Computed values

When the neutral V_Mg defect in Ga3MgY4 [P4/mmm] (32-atom supercell, referenced to the pure elements) is calculated with PET-OMat-S (machine-learned potential), the formation enthalpy is 0.34 eV.

When C substituting for N in Y2NO [R-3m] (1 in 7) is calculated with HSEsol, the electronic density of states near the Fermi level (within about 0.4 eV) is 0.207 states/eV per atom.

We ran GAM on the AgCuHf2(110) surface [P4mm] (film 7.0 angstroms in thickness) (remark: doubtful: it includes the strain energy of another functional's geometry) and found that its E_surf is 1.98 J/m^2.

We ran DFT (LDA) on the O8Sr2Zr3(110) surface [C2/m] (film 11.2 angstroms in thickness) and found that its E_vac − E_VBM is 5.55 eV.